Computed values

Compound	Symmetry	Case	Method	Result
orthorhombic lead chromium selenide (Pb31CrSe32)	Fmm2	-	r²SCAN+rVV10	volume per atom 28.7 Å^3/atom
La2Ti2O7	Cmc21	(010) surface	the study of adsorption in HSE06+D4 (starting from r²SCAN's structures)	energy of adsorption of OH from the D4-corrected HSE06 hybrid functional 2.22 eV